In the lab, BN (F-43m) shows a band gap of 6.0 eV (cubic). Within DFT-HSE06, boron nitride [No. 216] is found to have a computed band gap of 5.82 eV. Within DFT-HSE06, CaNi2Al [No. 123] is found to have a computed band gap of 0.00 eV. Within DFT-HSE06, Ga2Al4N3P3 [No. 8] (+1% equibiaxial strain in (100)) is found to have a computed band gap of 1.12 eV. MgCu2SiSSe3 [No. 8] (Cm ordering, 67% unlike pairs) was studied in HSEsol, where its computed band gap equals 2.14 eV. Mg4CdHgBe2Se8 [Pm] was studied in DFT-HSE06, where its computed band gap equals 2.07 eV. La3Pt2Ge2 [No. 71] was studied in HSE03+SOC, where its computed band gap equals 0.00 eV. Within vdW-DF-cx, Ba3W2N6 [No. 139] is found to have a computed band gap of 0.00 eV. Within DFT-HSE06, MgHg3Te4 [No. 115] is found to have a computed band gap of 0.65 eV.